Computed values

HfNb3Sn2 (Amm2)
functional: DFT (r2SCAN)
density of states N(E) averaged over approximately EF ± 0.2 eV: 0.649 states/eV per atom

zirconium dioxide (ZrO2) (No. 62)
functional: DFT-PBEsol
lowest optical phonon frequency at Γ (imaginary shown as negative): 61.56 cm-1
average κL at 300 K: 13.56 W/(m K)
lattice thermal conductivity (κxx + κyy + κzz)/3 at 300 K with one isotope per element: 13.73 W/(m K)
expt.: ZrO2 (phase not stated): thermal conductivity 2 W/(m K) (ceramic, stabilised)

NbMo2Al9 (Fmmm)
functional: WC
density of states N(E) averaged over approximately EF ± 0.4 eV: 0.412 states/eV per atom

NiPdZn10 (C2/m)
functional: DFT-PBEsol
lowest optical phonon frequency at Γ (imaginary shown as negative): 89.74 cm-1